DFT results

r²SCAN gives Ti4AuSiC2 (space group P-6m2, no. 187) (remark: doubtful: the average over energy may be far from the value at the Fermi level itself, and can even change the other way) a DOS within ~0.2 eV of EF of 0.549 states/eV per atom.
TM predicts that Zr3Ir2AgAl3 (space group P-62m, no. 189) has a DOS within ~0.2 eV of EF of 0.280 states/eV per atom.
AM05 predicts that WRh2Al (space group P4/mmm, no. 123) has a DOS within ~0.2 eV of EF of 0.305 states/eV per atom and an average vF of 6.071 10⁵ m/s.
r²SCAN predicts that Ru2PtNi (space group Pmmm, no. 47) has a DOS within ~0.2 eV of EF of 1.359 states/eV per atom and an average vF of 3.106 10⁵ m/s.